Computed values

Task: estimate the PBEsol result for Ru-site Ge (Ge_Ru) in cubic RuSi [Pm-3m, #221] (remark: not checked against measurements).
Answer: defect formation energy relative to the lowest-energy Ge site at the Ru-rich limit where a native defect becomes spontaneous 4.10 eV, defect formation energy relative to the lowest-energy Ge site at the Si-rich limit where a native defect becomes spontaneous 0.99 eV and ΔE_f relative to the most stable Ge site (midpoint chemical potentials) 2.55 eV

Q: What does r2SCAN give for Ni-site Ge (Ge_Ni) in cubic NiAl [Pm-3m, #221] (remark: not checked against measurements)?
A: The defect formation energy relative to the lowest-energy Ge site at the Ni-rich limit where a native defect becomes spontaneous is 2.55 eV, the defect formation energy relative to the lowest-energy Ge site at the Al-rich limit where a native defect becomes spontaneous is 0.50 eV and the ΔE_f relative to the most stable Ge site (midpoint chemical potentials) is 1.53 eV.

Task: estimate the PBEsol result for Si-site Ge (Ge_Si) in orthorhombic RhSi [Pnma, #62] (remark: not checked against measurements).
Answer: defect formation energy relative to the lowest-energy Ge site at the Rh-rich limit where a native defect becomes spontaneous 0.00 eV, defect formation energy relative to the lowest-energy Ge site at the Si-rich limit where a native defect becomes spontaneous 0.21 eV and ΔE_f relative to the most stable Ge site (midpoint chemical potentials) 0.00 eV

Task: estimate the r2SCAN result for Sc-site Ge (Ge_Sc) in cubic Al3Sc [Pm-3m, #221] (remark: not checked against measurements).
Answer: defect formation energy relative to the lowest-energy Ge site at the Al-rich limit where a native defect becomes spontaneous 0.56 eV, defect formation energy relative to the lowest-energy Ge site at the Sc-rich limit where a native defect becomes spontaneous 4.02 eV and ΔE_f relative to the most stable Ge site (midpoint chemical potentials) 2.29 eV